Calculated properties

When the Sb_Si–F_i pair in diamond cubic Si in Fd-3m (defect charge of 0) is calculated with r2SCAN meta-GGA (remark: such values missed their lab check; one k-point can split like atoms by about 0.3 eV; the frozen core may make Si's shifts 10 to 20% too large), the initial-state Si 2p core-level binding energy shift relative to the pristine crystal for an atom 0.5 Å from the defect center is 0.48 eV, the initial-state contribution to the Si 2p XPS binding-energy shift from the pristine crystal, averaged over 3 atoms 2.5 Å from the defect centre is -0.21 eV, the initial-state contribution to the Si 2p XPS binding-energy shift from the pristine crystal, averaged over 3 atoms 3.9 Å from the defect centre is -0.09 eV, the initial-state contribution to the Si 2p XPS binding-energy shift from the pristine crystal, averaged over 3 atoms 4.0 Å from the defect centre is 0.29 eV, the initial-state contribution to the Si 2p XPS binding-energy shift from the pristine crystal, averaged over 3 atoms 4.5 Å from the defect centre is -0.11 eV and the initial-state Si 2p core-level binding energy shift relative to the pristine crystal for an atom 4.6 Å from the defect center is 0.06 eV.